| compound | system | method | remark | ¹⁷⁷Hf Fermi contact hyperfine interaction [MHz] | dipolar ¹⁷⁷Hf hyperfine coupling constant T (A∥ = a_iso + 2T) [MHz] |
|---|---|---|---|---|---|
| monoclinic hafnium oxide | Al atom occupying a Hf lattice site next to a Cu interstitial defect, charge +1, spin 1/2, about C1 symmetry, nucleus: Hf with 7 O at 2.04 to 2.22 Å, 3.88 Å from the atom with the most spin | DD-PBE0 on HSE06 geometries | hardly checked against measurements for such a metal; the isotropic part lacks core polarization | 3.12 | 0.76 |